Calculated properties

[r²SCAN] VPd2NiGe2 (space group P-4m2), neutral vanadium vacancy (Vac_V), 24 atoms per supercell, pure elements as reference: formation energy = 0.23 eV
[HSE06] Cd6HgSe7 (space group R3m), neutral Cd vacancy (V_Cd) (site 1 of 6), 42 atoms per supercell, pure elements as reference (remark: doubtful: it includes the strain energy of another functional's geometry): formation energy = 4.28 eV
[HSE06] La3PtSi3 (space group P-1), neutral Pt interstitial (Pt_i), 28 atoms per supercell, pure elements as reference (remark: doubtful: it includes the strain energy of another functional's geometry): formation energy = 0.15 eV
[rev-vdW-DF2] WMoGe2Si2 (space group Amm2), neutral Ge on the Si site (Ge_Si) (next to 3 Ge, 3 Mo, 2 Si and 2 W), 36 atoms per supercell, pure elements as reference (remark: doubtful: it includes the strain energy of another functional's geometry): formation energy = 0.67 eV
[PET-OMat-S (machine-learned potential)] FeCo2S4 (space group I41/amd), neutral Co vacancy (V_Co), 28 atoms per supercell, pure elements as reference: formation energy = 1.76 eV
[PBEsol] Fe6NiGaN2 (space group Fm-3m), neutral Ni vacancy (V_Ni), 40 atoms per supercell, pure elements as reference: formation energy = 1.08 eV
[PET-MAD-S 1.6 (machine-learned potential)] BaAuIn3 (space group I4mm), neutral Ba on the In site (Ba_In) (4-fold site), 25 atoms per supercell, pure elements as reference: formation energy = 0.58 eV
[r²SCAN] Mo3ReS6Te2 (space group Pmm2), neutral Te interstitial (Te_i), 24 atoms per supercell, pure elements as reference (remark: doubtful: it includes the strain energy of another functional's geometry): formation energy = 3.57 eV
[r²SCAN] LaGa6Al (space group P4/mmm), neutral Al vacancy (V_Al), 32 atoms per supercell, pure elements as reference: formation energy = 0.27 eV
[HSE06] Hf2TiNi4Ge4 (space group Immm), neutral Hf vacancy (V_Hf), 33 atoms per supercell, pure elements as reference (remark: doubtful: it includes the strain energy of another functional's geometry): formation energy = 4.13 eV
[SevenNet-l3i5+D3(BJ) (machine-learned potential)] Zr3SSe5 (space group P3m1), neutral O in an interstitial position (O_i), 36 atoms per supercell, pure elements as reference: formation energy = -1.63 eV
[PBEsol] TaWMo2N4 (space group P-3m1), neutral H in an interstitial position (H_i), 32 atoms per supercell, pure elements as reference: formation energy = 1.43 eV